{"formula": "Cu2Sb-type MnAlGe", "sg": "P4/nmm", "case": "In atom occupying a Ge lattice site, 1 in 8", "xc": "DFT (PBEsol)", "density of states within about 0.4 eV of the Fermi level [states/eV per atom]": 0.502, "spin polarisation near the Fermi level [%]": -29.59, "net spin moment of the cell [μB]": 14.87, "largest spin moment on one atom [μB]": 1.935}
{"formula": "Nb7Rh", "sg": "R-3m", "case": "neutral H interstitial, 32-atom cell", "xc": "HSE06 hybrid DFT", "density of states within about 0.4 eV of the Fermi level [states/eV per atom]": 0.655}
{"formula": "TiZrCN", "sg": "P4mm", "case": "B atom occupying a C lattice site (next to 5 Ti and 1 Zr), 1 in 8", "xc": "WC", "density of states within about 0.4 eV of the Fermi level [states/eV per atom]": 0.259}
{"formula": "PtAu3", "sg": "Pmmm", "case": "neutral Pt-on-Au antisite defect (next to 8 Au and 4 Pt), 32-atom cell", "xc": "v2-sregTM", "density of states within about 0.4 eV of the Fermi level [states/eV per atom]": 0.459}
{"formula": "HfTi3Ni2Si4", "sg": "Amm2", "xc": "DFT (PBEsol)", "density of states within about 0.4 eV of the Fermi level [states/eV per atom]": 0.539, "shear modulus (Hill average) [GPa]": 106.9, "Young's modulus (Hill average) [GPa]": 265.5, "highest zone-centre vibration of the computed cell [cm⁻¹]": 487.8, "energy of mixing from Ti2NiSi2 and Hf2NiSi2 in the P4/mbm structure [meV/atom]": 1.805, "Poisson's ratio (Hill average)": 0.242}
{"formula": "Ba8CuGa2", "sg": "C2/m", "xc": "r2SCAN+SOC", "density of states within about 0.4 eV of the Fermi level [states/eV per atom]": 0.952}
{"formula": "cubic K2IrBr6", "xc": "r2SCAN meta-GGA", "density of states within about 0.4 eV of the Fermi level [states/eV per atom]": 0.767}
{"formula": "YAu2Al3", "sg": "P6/mmm", "case": "Sn atom occupying an Al lattice site, 1 in 18", "xc": "r2SCAN meta-GGA", "density of states within about 0.4 eV of the Fermi level [states/eV per atom]": 0.278}